Compound, System, Theory, Remark, Reaction energy (from the separated reactants to the adsorbed products) [eV]
amorphous SiO2 surface with an OH density of 4.1 nm⁻², "reaction Ru(acac)2(CO)2 → Ru(acac)2(CO)* + CO (Ru(acac)2(CO)2 = bis(acetylacetonato)dicarbonylruthenium) at a full inhibitor layer of (dimethylamino)trimethylsilane (bound by SiMe3(NMe2) + H* → SiC3H9* + C2H7N; 2.8 per nm²), cell footprint 1.45 nm²", HSE06-D3(BJ)//r2SCAN+rVV10, not checked against measurements; one patch of a glass that a learned potential made; the slab has a lower form, 2.01